Computed values

| formula | symmetry | case | lab value | functional | remark | result |
|---|---|---|---|---|---|---|
| orthorhombic platinum palladium silicide (PtPdSi2) | Pmn2_1 | under uniaxial strain of +3% in the [010] direction, other dimensions fixed | - | r2SCAN | - | mean density of states in a window of roughly ±0.2 eV centred on E_F 0.235 states/eV per atom; elastic strain energy 10.49 meV per atom; applied uniaxial stress (σ > 0 for tension) 7.130 GPa |
| Mn3Ge | Pm-3m | - | Mn3Ge (hexagonal, P63/mmc): ordered moment 2 μB (for Mn, neutron diffraction) | PBEsol | - | mean density of states in a window of roughly ±0.2 eV centred on E_F 1.121 states/eV per atom; mean Fermi speed 1.905 10⁵ m/s; spin polarization around the Fermi energy 61.98 %; largest on-site spin moment 1.678 μB; ΔE relative to P63/mmc 22.42 meV per atom |
| hexagonal molybdenum antimonide (MoSb) | P6_3/mmc | - | - | RPBE | - | mean density of states in a window of roughly ±0.2 eV centred on E_F 0.614 states/eV per atom |
| orthorhombic molybdenum zirconium sulfide (MoZrS4) | Cmmm | - | - | SCAN | - | mean density of states in a window of roughly ±0.2 eV centred on E_F 0.762 states/eV per atom |
| orthorhombic Hg2MgSe2Te | Immm | - | - | WC | - | mean density of states in a window of roughly ±0.2 eV centred on E_F 0.311 states/eV per atom |
| cubic intermetallic MgPd3 | Pm-3m | cell parameters taken from MgAg3 | - | PBE | - | mean density of states in a window of roughly ±0.2 eV centred on E_F 1.052 states/eV per atom; orientationally averaged unscreened plasma frequency 5.244 eV; (ρλ)_avg over directions 9.592 10⁻¹⁶ Ω m² |
| hexagonal ordered Sn0.5Ge0.5 | P6_3/mmc | - | - | PBEsol | doubtful: it relaxed to a cell whose proportions differ from the given one's by over 8% | mean density of states in a window of roughly ±0.2 eV centred on E_F 0.520 states/eV per atom; mean Fermi speed 9.878 10⁵ m/s; ΔE relative to F222 40.64 meV per atom |
| hexagonal MoReS2Se2 | P-6m2 | +1.5% [11-20] uniaxial strain | - | PBE+D3(BJ) | - | mean density of states in a window of roughly ±0.2 eV centred on E_F 0.423 states/eV per atom; elastic strain energy 2.011 meV per atom; applied uniaxial stress (σ > 0 for tension) 2.367 GPa |